DFT results

- Bi3IrO7 [Cmcm]: r²SCAN width of the photon-energy interval showing hyperbolic behaviour 0.00 eV, CIELAB chroma C*$_{ab}$ 12, lightness L* 48, a* (+ red, − green) -4, CIE b* -12, minimum plasma energy over polarizations 2.03 eV
- LiZnGa [P6$_3$/mmc]: r²SCAN width of the photon-energy interval showing hyperbolic behaviour 0.00 eV, CIELAB chroma C*$_{ab}$ 3, lightness L* 84, a* (+ red, − green) 2, CIE b* -2, minimum plasma energy over polarizations 6.43 eV
- Sc$_2$HfSe$_4$ [Cmmm]: r²SCAN width of the photon-energy interval showing hyperbolic behaviour 0.00 eV, CIELAB chroma C*$_{ab}$ 19, lightness L* 49, a* (+ red, − green) -8, CIE b* -18, minimum plasma energy over polarizations 3.64 eV
- TiW$_5$Re$_4$ [R$\bar{3}$m]: r²SCAN width of the photon-energy interval showing hyperbolic behaviour 0.00 eV, CIELAB chroma C*$_{ab}$ 3, lightness L* 76, a* (+ red, − green) 1, CIE b* -3, minimum plasma energy over polarizations 4.13 eV
- Lu$_7$SbSe$_7$ [F$\bar{4}$3m]: r²SCAN width of the photon-energy interval showing hyperbolic behaviour 0.00 eV, CIELAB chroma C*$_{ab}$ 15, lightness L* 44, a* (+ red, − green) 8, CIE b* -13, minimum plasma energy over polarizations 3.88 eV
- U$_2$V$_2$C$_3$ [C2/m]: r²SCAN width of the photon-energy interval showing hyperbolic behaviour 0.00 eV, CIELAB chroma C*$_{ab}$ 4, lightness L* 77, a* (+ red, − green) 1, CIE b* 4, minimum plasma energy over polarizations 1.76 eV
- CaCu$_2$ [P6$_3$/mmc]: r²SCAN width of the photon-energy interval showing hyperbolic behaviour 0.00 eV, CIELAB chroma C*$_{ab}$ 8, lightness L* 81, a* (+ red, − green) 7, CIE b* 4, minimum plasma energy over polarizations 4.02 eV
- DyThNi$_4$ [Pmmm]: r²SCAN width of the photon-energy interval showing hyperbolic behaviour 0.00 eV, CIELAB chroma C*$_{ab}$ 3, lightness L* 82, a* (+ red, − green) -1, CIE b* 3, minimum plasma energy over polarizations 2.86 eV
- NbMo$_2$Al [Cmmm]: r²SCAN width of the photon-energy interval showing hyperbolic behaviour 0.00 eV, CIELAB chroma C*$_{ab}$ 2, lightness L* 83, a* (+ red, − green) 1, CIE b* 2, minimum plasma energy over polarizations 1.34 eV
- D03 TaW$_3$: r²SCAN width of the photon-energy interval showing hyperbolic behaviour 0.00 eV, CIELAB chroma C*$_{ab}$ 4, lightness L* 78, a* (+ red, − green) 3, CIE b* 1, minimum plasma energy over polarizations 7.05 eV
- NaCl-type YTe: r²SCAN width of the photon-energy interval showing hyperbolic behaviour 0.00 eV, CIELAB chroma C*$_{ab}$ 44, lightness L* 61, a* (+ red, − green) 17, CIE b* 41, minimum plasma energy over polarizations 5.86 eV
- Lu$_3$GeS$_2$ [Immm]: r²SCAN width of the photon-energy interval showing hyperbolic behaviour 0.00 eV, CIELAB chroma C*$_{ab}$ 2, lightness L* 62, a* (+ red, − green) -2, CIE b* -1, minimum plasma energy over polarizations 4.25 eV
- NaWN2 [R-3m]: r²SCAN width of the photon-energy interval showing hyperbolic behaviour 1.07 eV, CIELAB chroma C*$_{ab}$ 3, lightness L* 60, a* (+ red, − green) -2, CIE b* -2, minimum plasma energy over polarizations 1.14 eV
- CaNd$_3$Te$_4$ [R$\bar{3}$m]: r²SCAN width of the photon-energy interval showing hyperbolic behaviour 0.00 eV, CIELAB chroma C*$_{ab}$ 14, lightness L* 47, a* (+ red, − green) 11, CIE b* -9, minimum plasma energy over polarizations 2.92 eV
- Na$_4$AgAu [P4/mcc]: r2SCAN+rVV10 width of the photon-energy interval showing hyperbolic behaviour 0.00 eV, CIELAB chroma C*$_{ab}$ 4, lightness L* 90, a* (+ red, − green) 1, CIE b* 4, minimum plasma energy over polarizations 4.38 eV
- LiSr$_2$Ge$_6$ [Amm2]: r²SCAN width of the photon-energy interval showing hyperbolic behaviour 1.43 eV, CIELAB chroma C*$_{ab}$ 8, lightness L* 82, a* (+ red, − green) 1, CIE b* 8, minimum plasma energy over polarizations 1.08 eV